| crystal | symmetry | case | method | remark | result |
|---|---|---|---|---|---|
| tin-doped tetragonal-phase HfO2 (P42/nmc), doping level 6.25% of cation sites | - | Hf30Sn2O64 SQS supercell, one configuration, matched to the polar phase's (111) plane at +2% biaxial strain, own lowest-energy orientation | LDA | the same calculation in r2SCAN+rVV10 missed its lab check; the tetragonal cell is distorted, and is tetragonal only on average | energy relative to the polar Pca21 film 40.9 meV per formula unit |
| Ga-Zn-O in the amorphous phase (Ga:Zn at. ratio 1:2) | - | Zn atom (bonded to 4 O and 1 H; to 4 O without the defect; 1.97 Å from the defect) at interstitial H (charge -1; as H on metal; nearest metals Zn at 1.6 Å, Zn at 1.7 Å, Zn at 2.0 Å, Zn at 2.7 Å and Zn at 3.4 Å) | r2SCAN | such values missed their lab check; a learned potential made the glass; usually not the lowest form at this charge | quadrupole coupling C_Q of ⁶⁷Zn 19.5 MHz; field-gradient asymmetry η 0.67 |
| Mo3Si | Pm-3n | free-standing 0.74 nm thick (111) film, 11 atomic layers, both faces Si-terminated, 300 K, current along [1-21] | RPBE on rescaled r2SCAN geometries | not checked against measurements | ballistic conductance per width 3.24 G₀/nm; ballistic conductance per cross-sectional area 0.336 ×10¹⁵ S/m²; ratio to the bulk's ballistic conductance per area 0.434; ratio to the bulk's conductivity (at the same constant relaxation time) 0.116 |
| the aqueous cleavage of the Si-N bond of Si(CH3)3-NHSiH3 (a cluster model of SiCN) by HF2⁻ with NH4⁺ | - | 3 further explicit waters, etchant at 1 mol/L, its parts already together, direct path with no adduct | PBE0-D3(BJ)/SMD//B3LYP-D4 | this method missed its lab check | Gibbs energy of the reactant complex relative to the separated reactants (25 °C) 23.9 kJ/mol; Gibbs energy of the transition state relative to the separated reactants (Si-F forms and Si-N breaks, 25 °C) 67.2 kJ/mol; Gibbs energy of the product complex relative to the separated reactants (25 °C) -8.4 kJ/mol |
| solid Pd(C7H5O2)2 (C7H5O2 has SMILES O=c1cccccc1[O-]) | - | molecular solid, space group: P21/c, formula units per primitive cell: 4 | PBE0-D4//rev-vdW-DF2 | the same calculation in rev-vdW-DF2 missed its lab check on differences between like compounds | static sublimation energy (no vibrations) 156.7 kJ/mol; sublimation enthalpy at 298 K 151.9 kJ/mol; D4 dispersion part of the static sublimation energy 147.7 kJ/mol |
| fivefold site on the (100) surface of ScF3 | - | reaction Sc* + 3 F* + THF(g) → Sc vacancy + ScF3(THF)(g) at a top Sc atom (originally bonded to 5 F), surface area of 1.62 nm² per cell | RPBE//r2SCAN+rVV10 | not checked against measurements; includes a rearrangement of the surface; the vacancy's form may be peculiar to r2SCAN+rVV10 | overall reaction energy per atom removed 3.54 eV |
| Ge substituting for Al at the Σ3 (111)[1-10] symmetric tilt grain boundary in CsCl-type RhAl | - | substituting on the most compressed Al site, one solute atom per 0.61 nm² | r2SCAN | not checked against measurements | segregation energy from a substitutional site in bulk RhAl (negative if bound) -0.18 eV |
| In-Zn-O in the amorphous phase (In:Zn at. ratio 1:2) | - | Zn atom (bonded to 4 O; 3.04 Å from the defect) at an O vacancy holding two H (charge 0; as two H on metals; the missing O was bonded to 1 In and 3 Zn; nearest metals Zn at 1.8 Å, In at 1.8 Å, Zn at 2.2 Å, Zn at 2.7 Å and In at 3.2 Å) | LAK on r2SCAN geometries | such values missed their lab check; a learned potential made the glass | quadrupole coupling C_Q of ⁶⁷Zn 23.8 MHz |
| bare Ta(110) | - | surface Ta atom (bonded to 10 Ta, and to 2 C and W of the adsorbate; 0.1 Å above the adsorbate-free surface's top heavy atom) beside reacted W(CO)6 (split into C5O5W (on Ta) and CO (on Ta)), coverage 0.81 per nm² | r2SCAN on r2SCAN+rVV10 geometries | other products may be lower | Bader charge of Ta (ground state) 0.66 e; Bader charge of Ta (with the core hole, counting its charge) -0.08 e |
| orthorhombic titanium disilicide | Cmcm, no. 63 | free-standing (110) nanofilm (thickness 1.82 nm), atomic layers: 32, termination: Si on both faces, as-cut spacing to next Si layer: 0.40 Å, temperature: 300 K, transport direction: [1-10] | RPBE on rescaled r2SCAN geometries | not checked against measurements | ballistic conductance per width (Fermi level shifted by -0.2 eV) 3.70 G₀/nm; ballistic conductance per width (Fermi level shifted by -0.1 eV) 3.81 G₀/nm; ballistic conductance per width (Fermi level shifted by +0.1 eV) 5.47 G₀/nm; ballistic conductance per width (Fermi level shifted by +0.2 eV) 5.70 G₀/nm |
| gaseous Ta(CH3O)2(OH)3 | - | - | ωB97X-D3(BJ) | - | dipole moment 1.33 D |
| amorphous In-Ga-Zn oxide (In:Ga:Zn = 1:1:2) | - | Ga atom (bonded to 4 O; 3.39 Å from the defect) at interstitial H (charge +1; as a hydroxyl; nearest metals Zn at 2.4 Å, Zn at 2.6 Å, Ga at 2.6 Å, In at 2.8 Å and Ga at 2.8 Å) | r2SCAN | not checked against measurements; a learned potential made the glass; without the cell's charged background, about 0.2 eV higher per unit of positive charge; with the core hole its sign may differ | initial-state Ga 1s binding-energy shift (relative to its element's mean in the defect-free film) 0.38 eV; initial-state Ga 1s binding-energy shift (relative to the same atom without the defect) 0.09 eV |